r2SCAN meta-GGA predicts that cubic ScRuGa$_{2}$ in Fm-3m has a calculated band gap E$_{g}$ of 0.00 eV.

HSE06 hybrid DFT predicts that TbAsS in Pnma (remark: 4f levels left out) has a calculated band gap E$_{g}$ of 0.00 eV.

r2SCAN meta-GGA predicts that tetragonal Sc$_{2}$PtIn in P4/mmm has a calculated band gap E$_{g}$ of 0.00 eV.

r2SCAN meta-GGA predicts that Nb2Cr4Ga3C3 in C2/c has a calculated band gap E$_{g}$ of 0.00 eV.

HSE06 hybrid DFT predicts that orthorhombic AgHI$_{2}$ in Pccm has a calculated band gap E$_{g}$ of 3.62 eV.

HSE06 hybrid DFT predicts that Ag3IrCl8 in No. 21 has a calculated band gap E$_{g}$ of 0.00 eV.

HSE06 hybrid DFT gives hexagonal Ce$_{2}$At$_{3}$Br$_{3}$ in P-6 a calculated band gap E$_{g}$ of 3.24 eV.

HSE06 hybrid DFT predicts that Pr2ScRhO6 in P21/c (remark: 4f levels left out) has a calculated band gap E$_{g}$ of 3.61 eV.

HSE06 hybrid DFT gives orthorhombic Na$_{3}$Fe$_{2}$Se$_{4}$ in Pnma a calculated band gap E$_{g}$ of 2.33 eV.

r2SCAN meta-GGA predicts that orthorhombic KNiNp$_{2}$S$_{4}$ in Cmcm has a calculated band gap E$_{g}$ of 0.00 eV.

HSE06 hybrid DFT gives triclinic C$_{9}$H$_{10}$N$_{2}$O in P-1 a calculated band gap E$_{g}$ of 3.81 eV.

HSE06 hybrid DFT gives rhombohedral K$_{7}$CaGd$_{2}$B$_{15}$O$_{30}$ in R32 a calculated band gap E$_{g}$ of 6.02 eV.

HSE06 hybrid DFT gives orthorhombic tin(II) sulfide in P2$_{1}$2$_{1}$2$_{1}$ a calculated band gap E$_{g}$ of 1.77 eV. As measured, SnS (Pnma) has a band gap of 1.1 eV.

HSE06 hybrid DFT predicts that hexagonal K$_{2}$HgZnAs$_{2}$ in P-6m2 has a calculated band gap E$_{g}$ of 0.00 eV.

r2SCAN+U predicts that cubic BiCu$_{3}$O$_{4}$ in Pm-3n has a calculated band gap E$_{g}$ of 0.00 eV.

HSE06 hybrid DFT predicts that YTc2O8 in P-3m1 has a calculated band gap E$_{g}$ of 0.00 eV.

r2SCAN+rVV10 predicts that orthorhombic Rb$_{2}$BaMgBi$_{2}$ in Pmc2$_{1}$ has a calculated band gap E$_{g}$ of 0.45 eV.

r2SCAN meta-GGA predicts that orthorhombic RbMgAlH$_{6}$ in Imma has a calculated band gap E$_{g}$ of 3.76 eV.

GW (G0W0@r2SCAN) predicts that monoclinic SrMn$_{4}$O$_{8}$ in C2/m has a calculated band gap E$_{g}$ of 2.47 eV.

r2SCAN meta-GGA predicts that TaMoCo4 in P-3m1 has a calculated band gap E$_{g}$ of 0.00 eV.

r2SCAN meta-GGA predicts that monoclinic Cu$_{2}$Mg(PO$_{4}$)$_{2}$ in C2 has a calculated band gap E$_{g}$ of 1.44 eV.

HSE06 hybrid DFT gives CsGa(SeO3)2 in C2/m a calculated band gap E$_{g}$ of 5.79 eV.

HSE06 hybrid DFT predicts that monoclinic KCaBO$_{3}$ in C2/m has a calculated band gap E$_{g}$ of 4.76 eV.

r2SCAN meta-GGA predicts that tetragonal Mn$_{5}$FeCo$_{4}$ in P4/mmm has a calculated band gap E$_{g}$ of 0.00 eV.